| formula | case | method | remark | mean length of the bonds involved in the stretch [Å] |
|---|---|---|---|---|
| Si(100)-(2×1):H with one H bonded to each Si of every dimer | band of the C-H stretch of CH2 bonded to C and N (the lower in wavenumber of 2 such; 2 modes per cell) at the reacting site after the step Si-H* + Hf(NEtMe)4 → Si-Hf(NEtMe)3* + HNEtMe, 1.2 nm² cell | PBEsol | the product may have lower forms | 1.113 |
| amorphous SiO₂ surface carrying 4.1 × 10¹⁴ OH/cm² | band of the O-H stretch of hydrogen-bonded OH bonded to Si (the higher in wavenumber of 2 such; 2 modes per cell), 1.5 nm² cell | HSE06-D3(BJ) | one small patch, and a learned potential made the glass | 0.968 |